First-principles data

| Formula | Symmetry | Functional | Calculated band gap [eV] |
|---|---|---|---|
| carbon dioxide | P6222, No. 180 | GW (G₀W₀@PBE) | 9.08 |